## NpO$_6$Sr$_2$U in P2$_1$/c, monoclinic
r2SCAN+U results
energy of formation: -3.49 eV per atom

## C$_8$H$_{22}$N$_8$NiO$_{10}$ in P$\bar{1}$, triclinic
r2SCAN+rVV10 results
nearest neighbours (O–H): 0.99 Å
nearest neighbours (N–H): 1.01 Å
nearest neighbours (C–H): 1.09 Å
nearest neighbours (C–O): 1.26 Å
nearest neighbours (C–N): 1.32 Å
nearest neighbours (Ni–O): 2.01 Å

## Ru4Ga3Al in Pmmm
r2SCAN meta-GGA results
wavelength (dip in reflectance): 580 nm
reflectance (dip in reflectance): 23 %

## BiCl$_6$PbTl in P$\bar{3}$1c, trigonal
HSE06 hybrid DFT results
calculated least direct gap: 3.69 eV
calculated band gap with spin-orbit coupling: 2.82 eV
calculated least direct gap with spin-orbit coupling: 2.82 eV

## BiRbSeTe in R3m, rhombohedral
r2SCAN+rVV10 results
energy of formation: -0.80 eV per atom

## MnPtGe in Pnma
r2SCAN meta-GGA results
mean Bader basin volume (Mn): 11.9 Å³
mean Bader basin volume (Pt): 21.9 Å³
mean Bader basin volume (Ge): 14.7 Å³

## ordered Rb$_{1.5}$Li$_{0.5}$NpSe$_3$ in C2/m, monoclinic
r2SCAN+rVV10 results
electrons per atom (filled shells, Rb 4p): 6.0
band centre from the valence band top (filled shells, Rb 4p): -10.55 eV
electrons per atom (filled shells, Np 6d): 2.3
electrons per atom (filled shells, Np 5f): 3.9
band centre from the valence band top (filled shells, Np 5f): -0.65 eV
electrons per atom (filled shells, Se 4p): 4.7

## elpasolite ScNaCs2Br6
HSE06 hybrid DFT results
calculated least direct gap: 4.54 eV
calculated band gap with spin-orbit coupling: 4.44 eV

## FeIrSnTi in F$\bar{4}$3m, cubic
r2SCAN meta-GGA results
states at the Fermi level: 0.33 per eV per atom

## Co$_4$Pt in Imma, orthorhombic
r2SCAN meta-GGA results
resistivity times mean free path along worst axis: 15.7 ×10⁻¹⁶ Ω m²
spin polarisation of current: 72 %

## C$_8$H$_8$O$_6$Zn in C2/c, monoclinic
r2SCAN+rVV10 results
elastic constant (C11): 39.6 GPa
elastic constant (C12): 24.8 GPa
elastic constant (C13): 13.3 GPa
elastic constant (C22): 44.0 GPa
elastic constant (C23): 23.6 GPa
elastic constant (C33): 57.1 GPa

## BaNi4Si12 in Im-3
r2SCAN meta-GGA results
wavelength (dip in reflectance): 710 nm
reflectance (dip in reflectance): 56 %

## LaPt2Ga2 in P4/nmm
r2SCAN meta-GGA results
mean Bader charge (La): 1.68 e
mean Bader charge (Pt): -1.28 e
mean Bader charge (Ga): 0.44 e

## GaBr2 in Pnna
r2SCAN+rVV10 results
mean electron mass: 0.68 electron masses

## Ag$_8$CuGa$_2$ in C2/m, monoclinic
r2SCAN meta-GGA results
permittivity at 633 nm (ε1): -17
permittivity at 633 nm (ε2): 10

## Ti2CrIr in P4/mmm
r2SCAN meta-GGA results
energy of formation: -0.55 eV per atom

## AcB$_3$Ca$_4$O$_{10}$ in Cm, monoclinic
r2SCAN meta-GGA results
volume: 13.2 Å³ per atom

## Ba3Pd2Sb4 in C2/m
r2SCAN+rVV10 results
plasma frequency: 1.83 eV
rms Fermi velocity: 3.31 ×10⁵ m/s
resistivity times mean free path: 55.6 ×10⁻¹⁶ Ω m²
lowest plasma frequency: 1.29 eV
highest plasma frequency: 2.14 eV
resistivity times mean free path along best axis: 44.7 ×10⁻¹⁶ Ω m²

## CsNa$_2$O$_4$Ta in I$\bar{4}$2m, tetragonal
HSE06 hybrid DFT results
calculated least direct gap: 5.33 eV
calculated band gap with spin-orbit coupling: 5.27 eV
calculated least direct gap with spin-orbit coupling: 5.27 eV

## Cu$_2$NpS$_4$Tl$_2$ in C2/m, monoclinic
r2SCAN shifted to the HSE06 gap results
refractive index at long wavelengths: 2.85
electronic permittivity: 8.11
refractive index at 589 nm: 3.60
birefringence at long wavelengths: 0.244
birefringence at 589 nm: 0.829
onset of direct absorption at 1 per μm: 1.86 eV

## Ir$_4$La$_2$MgP$_3$ in P$\bar{4}$m2, tetragonal
r2SCAN meta-GGA results
states at Fermi level with spin-orbit coupling: 0.32 per eV per atom
cohesive energy with spin-orbit coupling: 5.50 eV/atom

## AgCd$_3$F$_{20}$Zr$_3$ in P6$_3$/m, hexagonal
r2SCAN meta-GGA results
electrons per atom (filled shells, Ag 4d): 9.3
band centre from the valence band top (filled shells, Ag 4d): -1.66 eV
electrons per atom (filled shells, Cd 4d): 10
band centre from the valence band top (filled shells, Cd 4d): -5.23 eV
electrons per atom (filled shells, Zr 4d): 1.5
band centre from the valence band top (filled shells, Zr 4d): -3.87 eV

## Li$_{10}$Mg$_4$O$_9$ in P4$_2$/nmc, tetragonal
r2SCAN meta-GGA results
mean electron mass: 0.59 electron masses

## TiFeGe in Pnma
r2SCAN meta-GGA results
elastic constant (C11): 229 GPa
elastic constant (C12): 133 GPa
elastic constant (C13): 72.4 GPa
elastic constant (C22): 179 GPa
elastic constant (C23): 96.8 GPa
elastic constant (C33): 273 GPa